Simulation summary

1. a 5-atom Pd cluster on Si(111), with one CH3 on each top Si atom, lowest form found, unreacted with the surface: DFT-PBEsol (remark: the same calculation in r2SCAN+rVV10 missed its lab check; may include a change of the surface itself; rests on an intact structure that is metastable against reacting with the surface) energy per metal atom referenced to the bulk phase of the metal 1.87 eV, energy released per atom on forming the adsorbed cluster from free gas-phase atoms (positive if exothermic) 2.57 eV
2. a 5-atom Mo cluster on α-cristobalite SiO2(101) with 2.4 OSiMe3 and 2.4 OH per nm², lowest form found, unreacted with the surface: r2SCAN+rVV10 (remark: this method missed its lab check; may include a change of the surface itself; an atom lies within the surface; rests on an intact structure that is metastable against reacting with the surface) energy per metal atom referenced to the bulk phase of the metal 3.29 eV, energy released per atom on forming the adsorbed cluster from free gas-phase atoms (positive if exothermic) 2.70 eV, E_3 + E_2 − EN (adsorbed clusters, N the total number of atoms) 4.25 eV
3. Ru cluster with 6 atoms on a free-standing MoS2 single layer containing V_S at one in 16 top S sites, most stable configuration found, no reaction with the surface: DFT-PBEsol (remark: the same calculation in r2SCAN+rVV10 missed its lab check) energy per metal atom referenced to the bulk phase of the metal 2.17 eV, energy released per atom on forming the adsorbed cluster from free gas-phase atoms (positive if exothermic) 5.60 eV
4. Al_2 on clean monoclinic HfO2(-111), most stable configuration found, no reaction with the surface: DFT-PBEsol (remark: the same calculation in r2SCAN+rVV10 missed its lab check) energy per metal atom referenced to the bulk phase of the metal 1.25 eV, energy released per atom on forming the adsorbed cluster from free gas-phase atoms (positive if exothermic) 2.56 eV
5. a 3-atom Au cluster on bare TiN(111), ending in Ti, lowest form found, unreacted with the surface: RPBE (remark: the same calculation in r2SCAN+rVV10 missed its lab check; the slab's magnetism may be an artefact) energy per metal atom referenced to the bulk phase of the metal -1.10 eV, energy released per atom on forming the adsorbed cluster from free gas-phase atoms (positive if exothermic) 3.55 eV
6. a 2-atom Pd cluster on monolayer WSe2, lowest form found, unreacted with the surface: r2SCAN+rVV10 (remark: this method missed its lab check; this method wrongly makes the bulk metal magnetic) energy per metal atom referenced to the bulk phase of the metal 2.12 eV